Simulation summary

[DFT-HSE06] beta-Si3N4, Si_i center, in its lowest form at each charge (remark: not checked against measurements): lowest principal value of the elastic dipole (positive if it expands the crystal) (charge +2, Fermi level at the valence band top) = -0.8 eV, middle principal value of the elastic dipole (positive if it expands the crystal) (charge +2, Fermi level at the valence band top) = 9.1 eV, highest principal value of the elastic dipole (positive if it expands the crystal) (charge +2, Fermi level at the valence band top) = 11.1 eV
[DFT-r2SCAN] HfO2 (Pca21), C on O's site next to Ti on Hf's site, in its lowest form at each charge (remark: not checked against measurements): lowest principal value of the elastic dipole (positive if it expands the crystal) (charge -2, Fermi level at the valence band top) = 1.1 eV, middle principal value of the elastic dipole (positive if it expands the crystal) (charge -2, Fermi level at the valence band top) = 6.7 eV, highest principal value of the elastic dipole (positive if it expands the crystal) (charge -2, Fermi level at the valence band top) = 10.5 eV